compound, system, theory, remark, result
bare m-HfO2(001) surface, "Cl atom (in Cl4Ta; bonded to Ta; one of 2 alike) of reacted TaCl5 (split into Cl4Ta (on Hf and O) and Cl (on Hf)), adsorbed at an areal density of 0.95/nm²", PBEsol ΔSCF on r2SCAN+rVV10 geometries, "its lab check passed, but had no case like this; the surface is metastable, as it has a lower form; other products may be lower", "E_B(Cl 2p3/2) (adsorbate-free surface E_vac = 0, calibrated to one experimental line) 203.99 eV"
α-cristobalite SiO2(101) with 4.9 single silanols per nm², "surface O atom (bonded to Si, and to W of the adsorbate; 0.3 Å below the adsorbate-free surface's top heavy atom) beside the adsorbed product of the step O-WCl4* + AlHMe2 → O-WHCl3* + AlMe2Cl (earlier: WCl5 binds at O-H and loses Cl as HCl), coverage 0.61 per nm²", r2SCAN+rVV10, the product may have lower forms, oxygen–silicon bond length 1.66 Å; surface–adsorbate O–W bond length 1.85 Å